Computed values

Se₃Sn₅Te₃Zn (P3m1, No. 156) | r²SCAN | volume per atom 36.3 Å3/atom
lutetium sulfide (Pnma, No. 62), +2% axial strain along [001] at fixed cross-section | GGA-PBEsol | orientationally averaged effective hole mass (harmonic average) 0.511 m0 | energy relative to the unstrained structure 2.504 meV/atom | uniaxial stress (tension positive) 2.253 GPa